compound & space group & case & functional & remark & result \\
\hline
vanadium tantalum oxide VTaO4 & Cmmm, #65 & at 5 GPa & PBEsol & - & net magnetic moment μ 0.3 μ_B/atom \\
layered perovskite Sr2MoO4 & - & +6.75% shear strain between [001] and [100] & PBE & - & density of states within about 0.2 eV of the Fermi energy 0.354 states/eV per atom \\
Ba3ZrTi2O9 & Pmm2 & - & r2SCAN & - & electron effective mass 0.81 m0 \\
indium aluminum antimonide InAlSb2 & P-4m2, #115 & - & RPBE+D3 & doubtful: it includes the strain energy of another functional's geometry & ΔE relative to F-43m -5.87 meV per atom \\
cubic Sr2MgWO6 & - & at 2 GPa & PBE & doubtful & hole conductivity effective mass (directional harmonic mean) 1.385 m0 \\
Pb3Si3C4Ge2 & P3m1, #156 & -3% uniaxial strain along [1-100], other dimensions held & PBE & - & density of states within about 0.4 eV of the Fermi energy 0.185 states/eV per atom \\
hafnium zirconium molybdenum nitride HfZr3Mo2N6 & P-3m1, #164 & - & WC & - & density of states within about 0.4 eV of the Fermi energy 0.420 states/eV per atom \\
GeSi5N8 & Pm, #6 & - & PBE0@PBE & - & theoretical min. direct gap 6.347 eV \\
Fe2SeS & P-6m2 & on the lattice of Ti2SeS & PBE & - & net magnetic moment μ 1.6 μ_B/atom \\
Zn2SSe & - & sheet & WC & - & lowest optical phonon frequency at Γ (imaginary shown as negative) 62.60 cm⁻¹ \\
Nb2CN & Imma & - & PBEsol & - & theoretical band gap 0.0 eV \\
indium scandium nitride In3ScN4 & P3m1, #156 & - & LDA & without LO-TO splitting & ω_max(Γ) 632 cm⁻¹ \\
AuSn3 & Pm-3m & - & AM05 & - & E_form 0.0 eV atom⁻¹ \\
Sn2SiGeO8 & Pm, #6 & - & HSE06@PBE & - & theoretical band gap 3.0 eV \\
Cd3PSb & P3m1 & at 2 GPa & PBEsol & - & a 4.278 angstrom; c-axis lattice parameter 7.216 angstrom; theoretical density 7.113 g cm⁻³; average nearest-neighbour interatomic distance 2.734 angstrom; average distance from the Cd site to the atoms in its nearest-neighbour shell 2.961 angstrom \\
osmium iridium sulfide OsIrS4 & P2/m, #10 & - & rVV10 & - & E_form -0.3 eV atom⁻¹ \\